Computed values

the second intermediate in the aqueous oxidation of the Si-Si bond of SiH2(SiH3)-SiH3 (a cluster model of silicon) by HO2⁻ (no further explicit waters, etchant at 1 mol/L, multistep oxidation; at this point: adduct) was studied in ωB97M-V/SMD//B3LYP-D4, where its Si-Si Wiberg bond order (bond to the leaving group) equals 0.96, its intrinsic atomic orbital charge on the central Si equals 0.42 e, its intrinsic atomic orbital charge on the leaving Si equals 0.33 e and its Si-O Wiberg bond order (new bond) equals 0.38.
The point defect Zn_Ti in Ti2CN (No. 141) (ordered alloy) was studied in r²SCAN (remark: not checked against measurements), where its solution energy (against bulk Zn and bulk Ti) equals 4.70 eV.
Within HSE06 on r2SCAN geometries, an In atom (bonded to 5 O at 2.06 to 2.38 Å) in a-InZnO (In:Zn = 2:1) (melt-quench model no. 4, without defects) (remark: such values missed their lab check, which had only other elements; a learned potential made the glass) is found to have a quadrupole coupling C_Q of ¹¹⁵In of -336 MHz.
Within r²SCAN, a Zn atom (bonded to 4 O; 3.46 Å from the defect) at an O vacancy with one H 3.9 Å away (charge -1; as H on metal; the missing O was bonded to 2 Ga and 1 Zn; the metals nearest to the vacant site are Zn at 1.2 Å, Ga at 1.8 Å, Ga at 2.2 Å, Zn at 3.1 Å and Zn at 3.6 Å) in amorphous indium gallium zinc oxide with an atomic ratio of In:Ga:Zn = 1:3:2 (remark: not checked against measurements; a learned potential made the glass; metals trap two of the electrons, and in HSE06 such forms are almost never as stable as charge +1; includes a lasting rearrangement of the glass; without the cell's charged background, about 0.2 eV higher per unit of positive charge; with the core hole its sign may differ) is found to have an initial-state Zn 1s binding-energy shift (relative to its element's mean in the defect-free film) of -0.02 eV and an initial-state Zn 1s binding-energy shift (relative to the same atom without the defect) of 0.02 eV.
P on In's site in zinc-blende InP (F-43m) (net spin 0 μB at charge +2 and 1 μB at charge +1) was studied in HISS (remark: such values missed their lab check), where its emission width at 0 K (electron capture at charge +2) equals 0.13 eV and its emission width at 0 K (hole capture at charge +1) equals 0.25 eV.
rock-salt-structured SrO with Sr-site Mg substitution (1 in 16 f.u.) (at zero stress) was studied in LDA (remark: not checked against measurements), where its energy relative to 0.937 rock-salt SrO + 0.063 rock-salt MgO equals 92.6 meV per formula unit.
rock salt Zn0.67Mg0.33O with Sr on 16.7% of the cation sites (stress-free, one quasi-random Zn24Mg16Sr8O48 cell) was studied in r²SCAN (remark: not checked against measurements), where its lattice constant a equals 4.464 Å.
Within rev-vdW-DF2, the reaction CH3CH2CH2CH2* → CH3CH2CH2CH* + H* on Si-terminated TiSi(210) (axes b < c < a) (remark: not checked against measurements) is found to have a reaction energy (each species adsorbed separately) of -0.25 eV.
Within r2SCAN+rVV10, the clean Al(100) surface after uptake of 12.6 Br atoms/nm² (A = 1.27 nm² per surface cell) (remark: a rebuilt layer, which a real surface needn't reach) is found to have a number of broken back bonds in the cell of 40.
gaseous TaF4(SMe) (name: tetrafluoro(methanethiolato)tantalum) was studied in binary-encounter-Bethe (BEB) theory on G0W0 levels//ωB97X-D3(BJ) (remark: not checked against measurements), where its total electron-impact ionization cross section at 100 eV equals 14.7 Å², its total electron-impact ionization cross section at 200 eV equals 12.7 Å², its total electron-impact ionization cross section at 500 eV equals 7.97 Å² and its total electron-impact ionization cross section at 1000 eV equals 4.97 Å².
Within r²SCAN, an In atom (bonded to 5 O; 3.07 Å from the defect) at an O vacancy holding one H (charge -1; as H on metal; the missing O was bonded to 1 In and 3 Zn; nearest metals Zn at 1.7 Å, Zn at 1.9 Å, In at 2.0 Å, Zn at 2.1 Å and Zn at 3.3 Å) in amorphous indium gallium zinc oxide with an atomic ratio of In:Ga:Zn = 3:1:2 (remark: such values missed their lab check, which had only other elements; a learned potential made the glass; it may ionize in a larger cell; metals trap two of the electrons, and in HSE06 such forms are almost never as stable as charge +1) is found to have a quadrupole coupling C_Q of ¹¹⁵In of 152 MHz and a field-gradient asymmetry η of 0.67.
Within ωB97M-V/C-PCM//B3LYP-D4, the reaction of S(O)2(OH)(OOH) with SiH2(OH)(PH2) in water to give H2SO4 and SiH2(OH)(OPH2) (in pure water, 1 M undissociated molecules, continuum solvation only) (remark: checked against only a few measurements) is found to have a Gibbs energy of reaction at 25 °C of -423.6 kJ/mol.
an adatom of chlorine on the (100)-oriented molybdenum surface (Cl coverage 1.3 atoms/nm², lowest-energy site) was studied in RPBE on rescaled rev-vdW-DF2 geometries (remark: the same calculation in rev-vdW-DF2 missed its lab check on pure metals), where its adsorption energy (Cl taken from gaseous HCl minus ½ H2, negative if exothermic) equals -1.91 eV.
the loss of one H atom from adsorbed CH3CH(CH3)CH3 to the Al/Ru-terminated RuAl(110) surface, leaving CH3CH(CH2)CH3* and H* was studied in r2SCAN+rVV10//rev-vdW-DF2 (remark: not checked against measurements; the slab's lower magnetic state isn't used), where its reaction energy (each species adsorbed separately) equals -0.40 eV.
Within r2SCAN on r2SCAN+rVV10 geometries, a surface Al atom (bonded to 3 N, and to O of the adsorbate; level with the adsorbate-free surface's top heavy atom; Al-N 1.79 to 1.87 Å, Al-adsorbate O 2.02 Å; one of 2 alike) beside reacted dicobalt hexacarbonyl tert-butylacetylene (rearranged) on pristine AlN (10-10) facet (coverage 0.59 × 10¹⁴ cm⁻²) (remark: other products may be lower) is found to have a Bader charge of Al (ground state) of 2.41 e, a Bader charge of Al (with the core hole, counting its charge) of 2.69 e and a range of the initial-state Al 2p3/2 shifts over the like atoms (highest less lowest) of 0.38 eV.
Within r²SCAN, an As_Si-Zr_Si pair in alpha-quartz silica (No. 154) (overall spin moment 1 μB when the defect charge is 0, 0 μB when it is -1) (remark: one charge is never the lowest (negative U); such values missed their lab check) is found to have an emission width at 0 K (electron capture at charge 0) of 0.64 eV and an emission width at 0 K (hole capture at charge -1) of 0.56 eV.